Computed values

crystal; space group; system; functional; remark; result
ordered WSSe0.75Te0.25; Pm; -; GFN1-xTB (tight binding); doubtful: it relaxed to a cell whose proportions differ from the given one's by over 8%; mean atomic volume 18.0 A^3/atom
ordered NbAs0.5P0.5; Pc; +1.5% uniaxial strain along [001], other dimensions held; GGA-PBEsol; -; "mean nearest-neighbour distance 2.558 Å; d_min(P–first shell) 2.551 Å; longest P bond length in the first coordination shell 2.592 Å"